First-principles data

harmonic transition-state theory on rev-vdW-DF2 gives the reaction Rh(C2H4)2(Cp)* → Rh(C2H4)(Cp)* + C2H4* on Rh(211) precovered with 7.9 NH per nm² (1.78 nm² cell) (remark: this method missed its lab check on clean surfaces' barriers; the layer rearranges into a higher form than its reference, and a lower one may exist; any barrier to entering the layer is left out; may be too fast, as any rise to the separated fragments isn't counted) a log10 of the reaction probability per collision from the gas (300 °C, if the layer doesn't block it) of -7.4.